DFT results

adsorbate-free amorphous Al<sub>2</sub>O<sub>3</sub>, one impact of a neutral 25 eV Ar atom, at normal incidence, aiming point 0.1 Å from the highest-lying atom (O), impact line 0.10 Å from top O and 1.49 Å from Al 0.5 Å deeper than the top, slab temperature 0 K by r²SCAN molecular dynamics (remark: not checked against measurements; one trajectory, not a mean; a learned potential made the glass) → outgoing angle of the reflected argon atom with respect to the surface normal 39 degrees, lab-frame scattering angle of reflected Ar w.r.t. its incident direction 141 degrees